Q: What does HSE06 ΔSCF on r2SCAN+rVV10 geometries give for a C atom (bonded to 3 H and Hf) of intact adsorbed Hf(MeCp)2Me(OMe) on dried a-SiO2 with strained, exposed Si atoms and 1.4 free OH groups per nm² (at a coverage of 0.69/nm²) (remark: not checked against measurements; one small patch, and a learned potential made the glass; the surface is metastable, as it has a lower form)?
A: The core-level C 1s binding-energy shift (relative to C bonded to 3 H and Hf in gaseous Hf(MeCp)2Me(OMe)) is -0.01 eV.

Q: What does r2SCAN meta-GGA give for an O atom (bonded to 1 In and 2 Ga; to 1 In and 3 Ga without the defect; 2.52 Å from the defect) at an O vacancy (charge +2; the missing O was bonded to 2 In and 1 Ga; nearest metals Ga at 2.4 Å, In at 2.5 Å, In at 2.5 Å, Ga at 3.0 Å and Zn at 3.1 Å) in InGaZnO4 (amorphous) (remark: such values missed their lab check; a learned potential made the glass)?
A: The quadrupole coupling C_Q of ¹⁷O is 3.72 MHz and the field-gradient asymmetry η is 0.61.